## cadmium telluride, point defect Hg_Cd, 1/16 substitution
LAK results
remark: doubtful: it includes the strain energy of another functional's geometry
substitutional energy: 1.22 eV

## Co2NiAg (P3m1)
PET-OMat-S (machine-learned potential) results
formation enthalpy: 0.26 eV atom⁻¹

## TiNiSi4 (R-3m), neutral Ni vacancy, 24-atom cell
PBEsol results
density of states within about 0.4 eV of the Fermi energy: 0.392 states/eV per atom

## Si2CGe (No. 160), point defect Si_C^0, relative to the pure elements, supercell of 28 atoms
AM05 results
remark: doubtful: it includes the strain energy of another functional's geometry
formation enthalpy: -0.26 eV

## hafnium oxide (No. 29), point defect V_O^0 (4-fold site), 24-site supercell
PBE results
theoretical largest gap near EF: 2.285 eV
theoretical occupied-unoccupied gap: 1.418 eV
experiment: undoped HfO2 (monoclinic, P21/c): band gap 5.7 eV

## ordered Si0.375Ge0.625 (No. 215)
PBE results
formation enthalpy: 0.02 eV atom⁻¹

## NiPdSi2 (No. 26), point defect Pd_Ni^0, 32-site supercell
PBE results
mean radial displacement of the defect's first coordination shell (positive outward): 0.063 Å
maximum host-atom displacement Δr_max: 0.112 Å

## FeB-type zirconium monogermanide, (100)-oriented surface, thickness t = 3.5 Å
PBEsol results
work function φ: 3.25 eV

## Ti2SiGe, (100) film, about 7 Å thick (on the ordered crystal's own axes), with Pt for the outermost Ti
LDA results
work function φ: 5.12 eV

## CuZrHf (No. 107), (100)-oriented surface, thickness t = 9.5 Å
r²SCAN+SOC results
work function φ: 3.62 eV

## In2Pd (No. 139), (010)-oriented surface, thickness t = 7.3 Å
r2SCAN results
average nearest-neighbour interatomic distance: 2.828 Å
z_max − z_min of the slab's atomic positions: 5.737 Å
minimum atomic pair distance r_min: 2.752 Å

## Na4MoWO8 (F-43m)
PBE results
formation enthalpy: -2.11 eV atom⁻¹

## 4Hc-tantalum diselenide, atomically thin sheet, 1 monolayer
r2SCAN results
density of states within about 0.2 eV of the Fermi energy: 0.773 states/eV per atom

## bulk Janus 3R-MoSSe, atomically thin sheet, 1 monolayer
r²SCAN+D3(BJ) results
remark: doubtful
IP: 5.47 eV

## SiO2 (Pna21), neutral O interstitial, 24-atom cell
PBE results
maximum host-atom displacement Δr_max: 1.183 Å

## ω-tungsten diboride, point defect Al_B (site 3 of 3), x_Al = 3.12%
PBEsol results
density of states within about 0.4 eV of the Fermi energy: 0.281 states/eV per atom